First-principles data

[DFT (r2SCAN)] orthorhombic CaSnPb3S5 (No. 44): m_h* (harmonic average over directions) = 0.247 m_0
[DFT (LDA)] monoclinic Sb2Te2O7 (No. 12): m_h* (harmonic average over directions) = 1.036 m_0
[DFT (LDA)] orthorhombic SrCaMgAsP (No. 36): m_h* (harmonic average over directions) = 0.327 m_0
[DFT-PBEsol] triclinic Na3LiSn2O6 (No. 1) (remark: doubtful): m_h* (harmonic average over directions) = 2.601 m_0
[DFT-PBEsol] orthorhombic Ba2TaNO3 (No. 63) (remark: doubtful): m_h* (harmonic average over directions) = 0.445 m_0
[DFT (r2SCAN)] rhombohedral LiLuSi2O6 (No. 148): m_h* (harmonic average over directions) = 1.732 m_0, highest zone-center phonon frequency of the computed cell = 818.0 cm^-1
[DFT (r2SCAN)] tetragonal Rb2NbSeBrCl4 (No. 107): m_h* (harmonic average over directions) = 1.673 m_0, highest zone-center phonon frequency of the computed cell = 343.9 cm^-1, formation energy referenced to the I4mm phases of Rb2NbSeCl5 and Rb2NbSeBr5 = -4.648 meV atom⁻¹
[BEEF-vdW] Mg4ZnS2Te3 (Imm2): m_h* (harmonic average over directions) = 0.583 m_0